Simulation summary

V<sub>3</sub>Al (P4/mmm, No. 123); DFT-r2SCAN; unit-cell parameter a: 3.067 Å; cell parameter along the c axis: 5.848 Å; density: 5.429 g/cm³; mean NN distance: 2.578 Å
B<sub>4</sub>NP<sub>2</sub>As (Pmm2, No. 25); DFT-PBEsol; incompressibility: 184 GPa
Ca2Pt3Sn (R-3m); vdW-DF3-opt1; calculated band gap: 0.00 eV
Co<sub>2</sub>Ni<sub>2</sub>GaHg<sub>3</sub> (Fmmm, No. 69); DFT-r2SCAN; net magnetization: 0.36 μB per atom
germanium diselenide (C222<sub>1</sub>, No. 20), on the lattice of SiSe2; DFT-r2SCAN; calculated minimum direct band gap: 1.660 eV; vs experiment: unstrained GeSe2 (P21/c): band gap = 2.5 eV (crystalline)
Fe<sub>2</sub>CoGe (P4/mmm, No. 123), -0.5% biaxial strain in the (100) plane; PET-OMat-S (machine-learned potential); atomic volume: 11.8 Å3/atom
TiTa<sub>2</sub>C<sub>2</sub> (Immm, No. 71); PET-OMAD-S (machine-learned potential); modulus of rigidity (Hill average): 129.0 GPa; Hill-averaged Young's modulus: 323.3 GPa; Poisson's ratio (Voigt–Reuss–Hill average): 0.253; polycrystalline P-wave velocity: 5.806 km s⁻¹; transverse sound velocity v<sub>t</sub> of the polycrystalline aggregate: 3.338 km s⁻¹; Debye characteristic temperature from elastic data: 476.3 K
MgAgZn<sub>2</sub> (P4/mmm, No. 123); SevenNet-0 (machine-learned potential); lowest zone-centre optic mode frequency (negative when imaginary): 73.18 cm^-1
RbCdAs (P4/nmm, No. 129), on the lattice of KCdAs; DFT-PBEsol; mean NN distance: 2.981 Å; average nearest-neighbor distance at the 9-coordinate Rb site: 3.497 Å
YNiHgGe<sub>2</sub> (I-4m2, No. 119), +2.25% biaxial strain in the (001) plane; DFT-PBEsol; lowest zone-centre optic mode frequency (negative when imaginary): -26.44 cm^-1
BeCd<sub>4</sub>S<sub>5</sub> (I-4m2, No. 119); TASK; calculated minimum direct band gap: 2.858 eV
CoNi2Ga (P4/mmm), -2% uniaxial strain along [001]; DFT-HSE06 (remark: doubtful); lowest zone-centre optic mode frequency (negative when imaginary): 155.1 cm^-1
CuGaZn (P4/nmm, No. 129), on the lattice of CuGaAl; DFT-PBEsol; ρ(300 K): 6.4 uOhm cm
cubic antiperovskite Ni<sub>3</sub>MgC; DFT-r2SCAN (remark: doubtful: the cells may be in different spin or electronic states, so their differences needn't come from the stated change); atomic volume: 10.8 Å3/atom
LuMo<sub>2</sub>Si<sub>2</sub> (I4/mmm, No. 139); WC; density of states N(E) averaged over approximately E<sub>F</sub> ± 0.2 eV: 0.823 states/eV per atom
Sc3In2YN6 (Amm2); DFT-PBEsol; E<sub>form</sub>: -1.22 eV/atom
Cd2YAsO6 (R3); DFT-PBEsol; Debye characteristic temperature from elastic data: 474.4 K
MgZnK2F6 (Fm-3m); DFT-r2SCAN; E<sub>form</sub>: -3.20 eV/atom
Ga<sub>6</sub>PAs<sub>3</sub>Sb<sub>2</sub> (P-4m2, No. 115), on the lattice of In6PAs3Sb2; DFT-HSE06; calculated band gap: 0.00 eV
InAu<sub>2</sub>Sb (Pm, No. 6), -0.75% uniaxial strain along [010]; HSEsol+SOC (remark: doubtful: it relaxed to a cell whose proportions differ from the given one's by over 8%); atomic volume: 21.0 Å3/atom
Zn<sub>6</sub>InSn (P-6m2, No. 187); v2-sregTM; calculated band gap: 0.00 eV
K4ZnSb2 (R-3m); PET-MAD-S 1.6 (machine-learned potential); lowest zone-centre optic mode frequency (negative when imaginary): 26.60 cm^-1
hafnium trisulfide (P2<sub>1</sub>/m, No. 11), +2% uniaxial strain along [100]; r2SCAN+D3(BJ); lowest zone-centre optic mode frequency (negative when imaginary): 68.33 cm^-1
MnSeF (P3m1), +2.25% shear strain between [11-20] and [1-100]; PBEsol+DMFT; largest lasting magnetic moment of any d shell in the paramagnetic regime: 4.512 Bohr magnetons; instantaneous d-shell moment (maximum over sites): 4.576 Bohr magnetons